DFT results

Compound  Space group  System  Theory  Remark  Result
Cu2ZnIn2S5  P1  Si-on-In substitution (Si_In) (site 1 of 2), substitution level 1/8  DFT-PBEsol  -  calculated energy gap between occupied and unoccupied states 0.000 eV
ScAlO3 perovskite  Pnma  Co substituting for Sc, 1 in 8  evGW@r2SCAN  -  calculated energy gap between occupied and unoccupied states 4.699 eV
cubic Rb2TiF6  Fm-3m  S-on-F substitution (S_F), substitution level 1/24  DFT (r2SCAN)  -  calculated energy gap between occupied and unoccupied states 1.571 eV
In2Al3P3Sb2  R3m  Mg-on-In substitution (Mg_In) (next to 1 P and 3 Sb), substitution level 1/8  hybrid DFT (HSE06)  -  calculated energy gap between occupied and unoccupied states 0.000 eV
LiBa2AgP2  P-6m2  Cd substituting for Li, 1 in 4  DFT-PBEsol  -  calculated energy gap between occupied and unoccupied states 0.000 eV
In5AlN6  P3m1  -  DFT (LDA)  -  calculated energy gap between occupied and unoccupied states 0.000 eV
In5GaP3As3  Pmm2  Ge-on-P substitution (Ge_P) (site 3 of 3), substitution level 1/6  DFT (LDA)  -  calculated energy gap between occupied and unoccupied states 0.000 eV
HgCdSTe  R3m  As-on-S substitution (As_S), substitution level 1/7  hybrid DFT (HSE06)  -  calculated energy gap between occupied and unoccupied states 0.000 eV
stannite Cu2CdSnS4  I-42m  P substituting for Sn, 1 in 4  DFT-PBEsol  -  calculated energy gap between occupied and unoccupied states 0.000 eV
chalcopyrite ZnSnAs2  I-42d  Be substituting for Zn, 1 in 8  optB88-vdW  -  calculated energy gap between occupied and unoccupied states 0.000 eV
chalcopyrite ZnSiP2  -  Co-on-Zn substitution (Co_Zn), substitution level 1/8  AM05  -  calculated energy gap between occupied and unoccupied states 0.054 eV
Sb2SnTe4  R-3m, No. 166  Re atom occupying a Sn lattice site, 1 in 4  optB86b-vdW  -  calculated energy gap between occupied and unoccupied states 0.000 eV
In2GaAs2Sb  Pmm2  -  r2SCAN+D3(BJ)  -  calculated energy gap between occupied and unoccupied states 0.000 eV
B4PAsSb2  I-42m  neutral Sb vacancy, 32-atom cell  r2SCANh  doubtful: the moment doesn't fit the electron count, so bands are partly filled on this k-mesh  calculated energy gap between occupied and unoccupied states 0.000 eV; net spin magnetization integrated over the cell 1.5 Bohr magnetons; largest local magnetic moment (spin contribution) 0.156 Bohr magnetons
AgHg2BSe4  I-4  Sb substituting for Hg (site 1 of 2), 1 in 8  DFT (LDA)  -  calculated energy gap between occupied and unoccupied states 0.000 eV
InGa5AlSb7  Cm  neutral Sb vacancy (site 6 of 7), 28-atom cell  hybrid DFT (HSE06)  -  calculated energy gap between occupied and unoccupied states 0.000 eV